[ωB97M-V/SMD//B3LYP-D4 with 12 explicit outer waters] [Ni(C3H6NO3)(H2O)4]+ in water, octahedral, triplet, ligand bound by 1 amine N and 1 carboxyl O, protonated at alcohol O; ligand, in any protonation state: L-serinate: total intrinsic atomic orbital (IAO) charge on the outer waters = 0.18 e
[ωB97M-V/SMD//B3LYP-D4 with 12 explicit outer waters] aqueous [Mg(C2H4NO2)(H2O)4]⁺, octahedral, singlet, ligand bound by 1 amine N and 1 carboxyl O; ligand, in any protonation state: glycinate: total intrinsic atomic orbital (IAO) charge on the outer waters = 0.27 e
[ωB97M-V/SMD//B3LYP-D4 with 12 explicit outer waters] dication [Ni(C7H6N2)(H2O)5]²⁺ in water, octahedral, triplet, ligand bound by 1 ring N, protonated at ring N; ligand, in any protonation state: benzimidazole: total intrinsic atomic orbital (IAO) charge on the outer waters = 0.40 e
[ωB97M-V/SMD//B3LYP-D4 with 12 explicit outer waters] dication [Fe(C3H4N2)(H2O)5]²⁺ in water, octahedral, quintet, ligand bound by 1 ring N, protonated at ring N; ligand, in any protonation state: imidazole: total intrinsic atomic orbital (IAO) charge on the outer waters = 0.61 e
[ωB97M-V/SMD//B3LYP-D4 with 12 explicit outer waters] aqueous [Sb(NO3)(OH)2(H2O)], seesaw, singlet, ligand bound by 1 O; ligand, in any protonation state: nitrate: total intrinsic atomic orbital (IAO) charge on the outer waters = 0.03 e
[ωB97M-V/SMD//B3LYP-D4 with 12 explicit outer waters] dication [Cd(NH2OH)(H2O)5]²⁺ in water, octahedral, singlet, ligand bound by 1 amine N, protonated at O on N; ligand, in any protonation state: hydroxylamine: total intrinsic atomic orbital (IAO) charge on the outer waters = 0.50 e
[ωB97M-V/SMD//B3LYP-D4 with 12 explicit outer waters] dication [Ti(NO3)(OH)(H2O)4]²⁺ in water, pentagonal bipyramidal, singlet, ligand bound by 2 O; ligand, in any protonation state: nitrate: total intrinsic atomic orbital (IAO) charge on the outer waters = 0.74 e
[ωB97M-V/SMD//B3LYP-D4 with 12 explicit outer waters] [Pb(H2PO4)(H2O)4]+ in water, roughly square pyramidal, singlet, ligand bound by 1 phosphoryl O, protonated at phosphoryl O ×2; ligand, in any protonation state: phosphate: total intrinsic atomic orbital (IAO) charge on the outer waters = 0.21 e